H in place of one Zr atom 4.3 Å below the Si-terminated ZrSi2(021) surface, axes c < a < b, H sits at the side of the vacancy, whose formation is included; BEEF-vdW on rescaled rev-vdW-DF2 geometries (remark: the same calculation in rev-vdW-DF2 missed its lab check on pure metals); substitution energy E$_{sub}$, H on Zr site, μ_H = ½ μ(H$_2$, gas), μ_Zr = μ(bulk Zr): 4.78 eV; E$_{seg}$ (vs. equivalent site 4.6 Å deep, negative when this site is preferred): 0.13 eV
zinc in place of an ruthenium atom in amorphous Ru$_{50}$Zr$_{50}$, mean of the per-site values; r²SCAN (remark: not checked against measurements; a learned potential made the glass); E$_{sub}$ (vs. bulk Zn and bulk Ru): -0.01 eV